Calculated properties

compound  system  method  Fe-C bond length (avg.) [angstrom]  intermolecular d_min(O···H) [angstrom]  intermolecular d_min(O···C) [angstrom]  smallest intermolecular C–C separation [angstrom]  intermolecular d_min(Fe···O) [angstrom]
solid Fe(C4H6O2)(CO)4 (C4H6O2 has SMILES C=CC(=O)OC)  molecular crystal, space group P21/c, 4 formula units per primitive cell  rev-vdW-DF2  1.897  2.35  3.12  3.41  3.81